Computed values

| crystal | symmetry | system | theory | remark | result |
|---|---|---|---|---|---|
| MgLu3O | Pm-3m | - | r2SCAN | - | N(E) within ~0.2 eV of E$_F$ 0.477 states/eV per atom; Voigt–Reuss–Hill shear modulus 55.76 GPa; E$_{VRH}$ 135.9 GPa; C11 142.3 GPa; C12 49.59 GPa; C44 63.06 GPa |
| Hf3Ru2Cu | P4/mmm | - | HISS+SOC | - | N(E) within ~0.2 eV of E$_F$ 0.337 states/eV per atom |
| cubic RhTaTiV | #216 | - | LDA | - | N(E) within ~0.2 eV of E$_F$ 0.921 states/eV per atom; avg. Fermi velocity v$_F$ 2.896 10⁵ m/s |
| cubic AlCdIrRh | #216 | - | rSCAN | - | N(E) within ~0.2 eV of E$_F$ 0.295 states/eV per atom; avg. Fermi velocity v$_F$ 7.900 10⁵ m/s |
| tetragonal GeW$_3$ | #123 | - | LDA | - | N(E) within ~0.2 eV of E$_F$ 0.831 states/eV per atom; avg. Fermi velocity v$_F$ 4.569 10⁵ m/s |
| orthorhombic CHf$_3$N$_3$Ti | #47 | - | LDA | - | N(E) within ~0.2 eV of E$_F$ 0.344 states/eV per atom |
| cubic Cu$_3$V | #221 | in the unit cell of VIr$_3$ | r2SCAN | - | N(E) within ~0.2 eV of E$_F$ 0.553 states/eV per atom; avg. Fermi velocity v$_F$ 3.694 10⁵ m/s; spin polarization P close to the Fermi level 3.11 %; maximum local spin moment 2.518 μ_B; orientationally averaged unscreened plasma frequency 4.618 eV; orientation-averaged ρλ product 11.66 10⁻¹⁶ Ω m² |
| Ta6PtSn | Pm-3 | - | TPSS | doubtful: the average over energy may be far from the value at the Fermi level itself, and can even change the other way | N(E) within ~0.2 eV of E$_F$ 1.395 states/eV per atom |